Computed values

clean (110) surface of InP, surface P atom (bonded to H and 3 In; 0.4 Å below the adsorbate-free surface's top heavy atom) beside the adsorbed product of the step H2 → H* + H* (H2 dissociates at a bond to H), adsorbed at a surface density of 0.68 × 10¹⁴ per cm² by PBEsol ΔSCF on r²SCAN+rVV10 geometries (remark: its lab check passed, but had no case like this; the product may have lower forms) => core-level P 2p3/2 binding energy (from the vacuum level of the adsorbate-free surface, calibrated to one measured line) 134.18 eV, core-level P 2p3/2 binding-energy shift (relative to the substrate's own line) 0.67 eV